Simulation summary

gaseous Cu(acac)(NMe3), name: (acetylacetonato)(trimethylamine)copper
functional: binary-encounter-Bethe (BEB) theory on G0W0 levels//ωB97X-D3(BJ)
remark: not checked against measurements
Maxwell-averaged electron ionisation rate coefficient ⟨σv⟩ at Te = 2 eV: 1.2e-15 m³/s
Maxwell-averaged electron ionisation rate coefficient ⟨σv⟩ at Te = 3 eV: 7.7e-15 m³/s
Maxwell-averaged electron ionisation rate coefficient ⟨σv⟩ at Te = 5 eV: 4.4e-14 m³/s
Maxwell-averaged electron ionisation rate coefficient ⟨σv⟩ at Te = 10 eV: 2.2e-13 m³/s

bare (-111)-oriented monoclinic ZrO2 surface, ordered monolayer of the carboxylic acid C8H8O2 (R-COOH → RCOO* + H*, R = benzyl, H* on a surface anion), 4.51 molecules per nm², 2 per cell
functional: rev-vdW-DF2
remark: not checked against measurements
energy change per molecule on reaction of the gas with the uncoated surface (negative if energy is released): -2.18 eV
energy change per unit area on reaction of the gas with the uncoated surface (negative if energy is released): -9.8 eV/nm²

titanium aluminum carbide Ti2AlC [P63/mmc], fluorine trapped by the titanium vacancy, F next to 3 Ti, one Al atom moved from its own site to a site of Ti
functional: RPBE on rescaled r2SCAN geometries
remark: not checked against measurements; the lone vacancy reconstructs, with one Al atom moved from its own site to a site of Ti
binding energy of interstitial fluorine to the vacancy excluding ZPE (positive for attraction): 1.77 eV
trapping energy of interstitial fluorine at the vacancy (positive if trapping is favourable, including r2SCAN zero-point energy): 1.76 eV

Zn_W in a-Ni55W45, mean over sites
functional: r²SCAN
remark: a learned potential made the glass
net atomic charge of Zn from Bader analysis: 0.04 e
Bader region volume of the Zn atom: 11.9 Å^3
magnetic moment of Zn: 0 μ_B
nearest-neighbor distance of Zn: 2.41 Å